Simulation summary

With DFT-LDA, we obtain for wurtzite Zn0.67Mg0.33O:Na (4.17% of cation sites) with compensating O vacancies (2.08% of O sites) (stress-free, Zn30Mg16Na2O47 SQS supercell, one configuration, monodomain) (remark: not checked against measurements) a piezoelectric constant e33 of 1.54 C/m², a piezoelectric constant e31 of -0.61 C/m², a piezoelectric constant e15 of -0.47 C/m² and a piezoelectric constant e31,f of a clamped film of -1.51 C/m².